Calculated properties

formula & symmetry & functional & result & measured \\
\hline
Ba2MgSi2O7 & C2/c & r2SCAN & ρ 4.33 g/cm³; energy above the lowest-energy combination of other phases -18 meV/atom; cohesion energy 6.14 eV/atom & Ba2MgSi2O7 (phase not stated): density 4.26 g/cm³ (Eu-doped) \\
NiSeO4 & No. 63 & r2SCAN+U+rVV10 & ρ 4.87 g/cm³; energy above the lowest-energy combination of other phases -76 meV/atom & density 4.808 g/cm³ (NiSO4 type, 298 K, X-ray density, X-ray powder diffraction) \\